the aqueous cleavage of the Si-O bond of Si(CH3)2(OH)-OSiH3 (a cluster model of a low-k organosilicate) by water (3 further explicit waters, in pure water, associative path) was studied in PBE0-D3(BJ)/SMD//B3LYP-D4 (remark: this method missed its lab check), where its Gibbs energy barrier at 25 °C (largest rise from the reactants or any minimum reached first) equals 124.5 kJ/mol and its log10 of the Eyring rate per bond in s⁻¹ (25 °C, in pure water) equals -9.0.
wurtzite-structure GaN containing 8.33 at.% zinc and 8.33 at.% hafnium relative to total cations (unstressed, disorder represented by a single Ga40Zn4Hf4N48 quasirandom cell) was studied in HSE06 (remark: not checked against measurements), where its electromechanical coupling kt² equals 3.7 %.
SiH2Cl2 on the hydroxylated (-111) facet of monoclinic-phase ZrO2 bearing 4.5 bridging OH nm⁻² (non-dissociative adsorption, θ = 0.75 nm⁻²) was studied in r2SCAN+rVV10 (remark: at best metastable, as a reacted form is lower in r2SCAN+rVV10; a bond of the surface opens), where its shortest bond from adsorbate Cl to surface Zr equals 2.83 Å, its shortest bond from adsorbate H to surface Zr equals 2.18 Å, its shortest bond from adsorbate Si to surface O equals 1.79 Å, its shortest hydrogen bond (O-H···Cl, from the surface's H to the acceptor) equals 2.31 Å, its largest change in Si-Cl bond length on adsorption equals 0.326 Å and its largest change in Si-H bond length on adsorption equals 0.104 Å.
Within rev-vdW-DF2//r2SCAN+rVV10, pyrrole adsorbed on fluorinated monoclinic HfO2(-111), with 18.3 F per nm² (coverage 0.76 per nm², intact) (remark: not checked against measurements; the surface is metastable, as it has a lower form; a bond of the surface opens) is found to have an adsorption energy (negative if bound) of -0.61 eV.
Within transition-state theory on rev-vdW-DF2//r2SCAN+rVV10, the reaction SiMe2Cl2 → SiC2H6Cl* + Cl* (SiMe2Cl2 = dichlorodimethylsilane) on amorphous Si3N4 with 4.3×10¹⁴ cm⁻² NH2 and 4.3×10¹⁴ cm⁻² NH (1.16 nm² periodic slab, gas held at 10 Pa) (remark: this method missed its lab check on sticking probabilities; its edge-sharing tetrahedra may be unusually reactive; one patch of a glass that a learned potential made; the slab has a lower form; with estimated vibrations) is found to have a log10 of the rate constant of the reaction from the adsorbed state in s⁻¹ (250 °C) of 5.1.
Within HSE06-D3(BJ)//r2SCAN+rVV10, H2 adsorbed on amorphous Ta2O5 with 4.7 OH per nm², carrying the product of O-H* + Ru(dmbd)(CO)3 → O-Ru(CO)3(dmbd·H)* (A = 1.27 nm² per cell) (remark: not checked against measurements; one patch of a glass that a learned potential made; the precursor's own reaction is doubtful; the slab has a lower form) is found to have a molecular adsorption energy (negative if bound) of -0.14 eV.
Within rev-vdW-DF2, a single Si-for-Sc substitution 0.2 Å under the mixed Al–Sc termination of Al3Sc(111) (remark: this method missed its lab check on pure metals) is found to have a substitution energy (Si taken from solid Si, Sc returned to solid Sc) of 2.29 eV and a segregation energy (from the like site 4.9 Å deep, negative if this site is favored) of -0.82 eV.
the gas-phase reaction PtF4 → PtF3 + F was studied in ωB97M(2)//PBE0-D3(BJ) (remark: not checked against measurements; spin-orbit coupling is treated only roughly), where its bond dissociation enthalpy at 298 K equals 277.5 kJ/mol.